- pseudobrookite-type MgTi₂O₅, zinc substitutional on titanium (ZnTi), 1 in 12: r2SCAN meta-GGA substitution energy 9.5 eV
- LiTlPb2O6 [R3], In substituting for Pb (site 2 of 2), 1 in 8: r2SCAN+rVV10 (remark: doubtful: it includes the strain energy of another functional's geometry) substitution energy -0.2 eV
- ordered Ga₀.₅Al₀.₅P₀.₅Sb₀.₅ [No. 115], sulfur substitutional on phosphorus (SP) (next to 4 Al), 1 in 8: MACE-MPA-0+D3(BJ) (machine-learned potential) substitution energy -0.5 eV
- Mg₃Y₃CuSi₂ [No. 189], hafnium substitutional on yttrium (HfY), 1 in 9: BEEF-vdW (remark: doubtful: it includes the strain energy of another functional's geometry) substitution energy 1.0 eV
- Y4O [Pm-3m], Cl substituting for O, 1 in 8: DFT-LDA (remark: doubtful: it includes the strain energy of another functional's geometry) substitution energy 3.0 eV
- ordered Ga₀.₇₅Al₀.₂₅P₀.₂₅As₀.₇₅ [No. 7], tin substitutional on aluminum (SnAl), 1 in 4: DFT (PBEsol) substitution energy 1.1 eV
- Heusler NbCo₂Al, nickel substitutional on cobalt (NiCo), 1 in 16: DFT (PBEsol) substitution energy 0.2 eV
- Hf₂GaAs₃ [No. 115], aluminum substitutional on gallium (AlGa), 1 in 8: r2SCAN+SOC (remark: doubtful: it includes the strain energy of another functional's geometry) substitution energy -0.1 eV
- wurtzite BeO [P63mc], Sb substituting for Be, 1 in 24: mBEEF substitution energy 12.1 eV
- Cr₆GaGe [No. 200], lead substitutional on gallium (PbGa), 1 in 4: PET-MAD-S 1.6 (machine-learned potential) substitution energy 3.3 eV
- Ca₂MnSbO₆ [No. 11], platinum substitutional on manganese (PtMn), 1 in 4: r2SCAN+rVV10 (remark: not the ground state; doubtful: it includes the strain energy of another functional's geometry) substitution energy 4.8 eV
- PtTeSe₄ [No. 12], arsenic substitutional on selenium (AsSe) (2-fold site), 1 in 24: N12 (remark: doubtful: it includes the strain energy of another functional's geometry) substitution energy 0.1 eV
- Sc₃ZrSn₂N₂ [No. 156], molybdenum substitutional on zirconium (MoZr), 1 in 4: r2SCAN meta-GGA substitution energy 2.4 eV
- TaCuZn₂ [No. 99], lithium substitutional on zinc (LiZn) (next to 4 Ta and 8 Zn), 1 in 16: PET-OMAD-S (machine-learned potential) substitution energy 0.3 eV
- β-PdCu, iridium substitutional on palladium (IrPd), 1 in 16: BEEF-vdW (remark: doubtful: it includes the strain energy of another functional's geometry) substitution energy 1.2 eV
- β-GaS [No. 194], aluminum substitutional on gallium (AlGa), 1 in 16: r2SCAN+rVV10 substitution energy -0.5 eV